Computed values

## bare wurtzite ZnO(10-10), reaction AlMe3 → AlMe2* + Me* (dissociative adsorption), 1.34 nm² cell
r2SCAN+rVV10 results
TS distance between the Al and O atoms that become bonded: 2.45 Å
TS distance between the C and Zn atoms that become bonded: 1.94 Å
R(Al-C) in the transition-state geometry, bond broken: 4.05 Å
lower limit of the transition-state imaginary frequency: 115 cm⁻¹

## hydroxylated α-Al2O3(0001) (15.3 bridging OH nm⁻²), reaction O-AlMeCl* + N2O → O-AlCl(OMe)* + N2 (oxidant's insertion; following O-H* + AlMe2Cl → O-AlMeCl* + CH4; the grafted Al is bonded to one O and two OH of the surface), 1.37 nm² cell
r2SCAN+rVV10 results
saddle-point distance R(Al···O) of the bond formed in the reaction: 1.97 Å
saddle-point distance R(C···O) of the bond formed in the reaction: 2.19 Å
saddle-point distance R(Al···C) of the bond broken in the reaction: 2.20 Å
saddle-point distance R(O···N) of the bond broken in the reaction: 1.46 Å
lower limit of the transition-state imaginary vibrational frequency: 746 cm⁻¹